When lakargiite (calcium zirconate) is calculated with r2SCAN, averaged at 300 K, over all directions, the mean hole mass is 2.69 mₑ.